DFT results

## YCuAl (space group P-62m, no. 189)
r²SCAN results
highest mode slope: 5.2 cm-1/GPa
highest mode Gruneisen parameter: 1.61
least Gruneisen parameter of modes from 50 cm-1: 1.2
bulk modulus: 88 GPa

## A-site-ordered perovskite NaCu3Ru4O12
r²SCAN results
highest mode slope: 5.2 cm-1/GPa
highest mode Gruneisen parameter: 2.00
least Gruneisen parameter of modes from 50 cm-1: -1.37
bulk modulus: 237 GPa

## Sr3CoIrO6 (space group C2/c, no. 15)
r²SCAN+U results
highest mode slope: 4.2 cm-1/GPa
highest mode Gruneisen parameter: 0.76
least Gruneisen parameter of modes from 50 cm-1: 0.6
bulk modulus: 118 GPa

## MnNbF6 (space group P-1, no. 2)
r²SCAN+U results
highest mode slope: -10.3 cm-1/GPa
highest mode Gruneisen parameter: -0.15
least Gruneisen parameter of modes from 50 cm-1: -1.2
bulk modulus: 8.9 GPa